We ran PBE0 on Cd2SSe [P3m1] and found that its computed smallest direct gap is 2.098 eV.
When ZnMgO2 [R-3m] is calculated with DFT (PBEsol), the VRH shear modulus G is 85.97 GPa, the aggregate Young's modulus Y (VRH) is 221.3 GPa, the energy per atom referenced to the P-4m2 structure is -15.37 meV atom⁻¹, the Poisson's ratio (Voigt–Reuss–Hill average) is 0.287 and the polycrystalline longitudinal sound velocity is 7.374 km/s.
We ran PBE+U on huntite-type Al3GdB4O12 and found that its maximum spin magnetic moment on a single atom is 6.840 μB.
When Mg2LaCu9 [P63/mmc] is calculated with PBE+D4, the density of states N(E) averaged over approximately EF ± 0.4 eV is 0.403 states/eV per atom.
We ran GW (G0W0@PBE) on ZrGeSi2O8 [C2/m] ((001)-plane biaxial strain: +1.6%) and found that its computed band gap is 4.85 eV.
We ran PBE+D3(BJ) on Bi2Sb2S3Te3 [C2/m] (remark: without LO-TO splitting) and found that its top zone-centre optical mode is 233 cm⁻¹.
When CdY2S4 thiospinel (at a pressure of 0.5 GPa) is calculated with r2SCAN+D3(BJ)-ATM, the hole effective mass mh* harmonically averaged over directions is 0.560 m_0.
We ran DFT (PBEsol) on Al3Mn6ZrAs3 [P-6m2] ((0001)-plane biaxial strain: +4.5%) and found that its magnetic moment is 0.93 μB/atom.
When Co4Ho3P4 [Immm] is calculated with DFT (PBE), the formation energy per atom is -1.01 eV per atom.
When Zn4Mn3Cr [P4/mmm] is calculated with DFT (PBE) (remark: not the ground state), the maximum spin magnetic moment on a single atom is 2.901 μB.
When MoNbS4 [P-6m2] is calculated with PBE+D3(BJ), the volumetric mass density is 4.897 g/cc, the mean distance to the closest neighbouring atom is 2.432 Å, the cell parameter a is 3.224 Å, the c lattice constant is 11.95 Å and the mean bond length between the Nb site and its 6 nearest neighbours is 2.448 Å.
We ran r2SCAN+D3(BJ) on Al3B5N8 [P3m1] and found that its volume per atom is 10.1 Å3/atom.
When zirconium monosilicide [Cmmm] (Cmmm symmetry prior to relaxation) is calculated with revPBE, the computed band gap is 0.00 eV. When ZrSi (phase not stated) is measured, the band gap is 0 eV (metallic, no gap).
When AgCo3 [Pmmm] is calculated with DFT (r2SCAN), the magnetic moment is 1.41 μB/atom.
We ran DFT (PBE) on Sn2NiCu3Ag2 [Pm] ((100)-plane biaxial strain: +1.5%) and found that its computed band gap is 0.00 eV.
When LiSbS2 [C2/c] is calculated with DFT (PBEsol), the volume per atom is 19.7 Å3/atom.